DFT results

Crystal	Case	Functional	Remark	Result
AlClF2 adsorbed on Al-terminated γ-TiAl(110)	-	r²SCAN+rVV10//rev-vdW-DF2	the same calculation in rev-vdW-DF2 missed its lab check on binding energies; the slab's lower magnetic state isn't used	harmonic free energy of adsorption at 10 Pa (200 °C) -1.16 eV; harmonic free energy of adsorption at 10 Pa (300 °C) -0.90 eV; harmonic free energy of adsorption at 10 Pa (400 °C) -0.64 eV
Ti_4 on clean Si(100)-p(2×2) with buckled dimers	most stable structure located, not reacted with the substrate	HSE06+D3(BJ)//r²SCAN+rVV10	the same calculation in r2SCAN+rVV10 missed its lab check; may include a change of the surface itself; an atom lies within the surface; a much lower form may have been missed; rests on an intact structure that is metastable against reacting with the surface; the program warned about an electronic state; the flat form isn't level	energy to split into adsorbed clusters of 2 and 2 atoms 1.25 eV
ligand-elimination step CuH* + H* → Cu* + H2* on Cu(111)	-	optB88-vdW//rev-vdW-DF2	this method puts whole depositions too far uphill	reaction energy (each species adsorbed separately) 0.01 eV
OCH3-terminated α-cristobalite SiO2(101) (4.9 OCH3/nm²)	(dimethylamino)trimethylsilane adsorbed, in-plane cell area 1.63 nm²	r²SCAN+rVV10	a lower, reacted state exists	change in the cell's dipole moment on adsorption (positive if its positive end points outward) -0.18 e Å; zero-point correction to the adsorption energy 0.04 eV; harmonic entropy of adsorption (250 °C, 1 bar) -181 J/(mol K)